First-principles data

Compound  Space group  System  Theory  Remark  Result
glassy SrTiO3  -  reaction Ti-O + H2 → Ti-H + H-O of one molecule with one Ti-O bond, at one 1.79 Å bond picked for a low transition state, with the attacked Ti bonded to 5 O, and the leaving O to 1 Ti and 3 Sr at angles of 108°, 119° and 131° to the bond, in the product  r²SCAN+rVV10  a learned potential made the glass; other bonds change too; reducing the cations instead may be far more favourable; the attacked bond doesn't fully break  distance from the attacked Ti to the leaving O 2.15 Å; distance from the attacked Ti to the molecule's attacking H 1.81 Å; distance from the molecule's attacking H to the transferred H 2.16 Å; distance from the leaving O to the transferred H 0.99 Å
disilicon dinitride oxide  No. 36  Al_Si-B_Si pair, charge 0, spin 1, about C1 symmetry, nucleus: Si with 1 O at 1.62 Å and 3 N at 1.66 to 1.82 Å, 3.23 Å from the atom with the most spin  HSE  the isotropic part lacks core polarization  principal ²⁹Si hyperfine value (smallest in size) 12.5 MHz; principal ²⁹Si hyperfine value (middle in size) 13.4 MHz; principal ²⁹Si hyperfine value (largest in size) 13.7 MHz
clean (110) facet of RuAl  -  ordered monolayer of the amine C8H19N (R-NH2 → RNH2*, R = octyl), 3.99 molecules per nm², 1 per cell  rev-vdW-DF2  not checked against measurements; r2SCAN+rVV10's magnetism here may be an artefact  reaction energy per molecule (from the uncoated surface and the gas, negative if favourable) -1.63 eV; reaction energy per area (from the uncoated surface and the gas, negative if favourable) -6.5 eV/nm²; work function of the uncoated surface 4.96 eV
cubic gallium phosphide  -  Co_Ga defect, net spin 2 μB at charge 0 and 3 μB at charge -1  HSE  depends on the cell's size; such values missed their lab check  relaxation energy (charge 0, from the geometry of charge -1) 0.05 eV; Huang Rhys factor (charge 0, from the geometry of charge -1) 2.0; effective phonon energy (charge 0, along the 0/-1 configuration coordinate) 18 meV; relaxation energy (charge -1, from the geometry of charge 0) 0.06 eV; Huang Rhys factor (charge -1, from the geometry of charge 0) 2.2; effective phonon energy (charge -1, along the 0/-1 configuration coordinate) 21 meV
TiN  Fm-3m  P trapped at a vacancy of Ti, P next to 3 N, including the vacancy's formation, P taken from P2 gas, removed Ti referred to the pure element  r²SCAN  not checked against measurements  solution energy (without zero-point energy) 5.40 eV; solution energy (with zero-point energy) 5.44 eV
a Ge dangling bond (backed by three Ge) near the interface of GeO2 on Ge(110)  -  0.9 Å into the Ge from interface 1, total charge 0, reaction: Ge• + H2 → Ge-H + H  HSE06 + transition-state theory with a kT/h prefactor  one path at one site in one model; the released atom ends up bonded, not free; may include a change elsewhere in the stack; not checked against measurements  log10 of the zero-point-corrected forward rate per second (at 125 °C) 2.3; log10 of the zero-point-corrected forward rate per second (at 400 °C) 6.8; log10 of the zero-point-corrected reverse rate per second (at 125 °C) 4.5; log10 of the zero-point-corrected reverse rate per second (at 400 °C) 8.2
bixbyite indium oxide  -  Sn_In-O_i pair, charge 0, spin 1/2, on the In site with 6 O at a mean 2.19 Å, about C1 symmetry, nucleus: Sn with 7 O at 2.04 to 2.22 Å, part of the defect, 2.04 Å from the atom with the most spin  r²SCAN on HSE06 geometries  this charge is never the stable one; the isotropic part lacks core polarization  isotropic ¹¹⁹Sn hyperfine coupling a 267 MHz; axial ¹¹⁹Sn hyperfine coupling b (A∥ = a + 2b) 7.28 MHz
trimolybdenum silicide  No. 223  yttrium diffusing by the vacancy mechanism, on Mo's site, paired with a vacancy of Mo  optB86b-vdW on r²SCAN geometries  the same calculation in r2SCAN missed its lab check  activation energy of diffusion at a fixed vacancy concentration 2.58 eV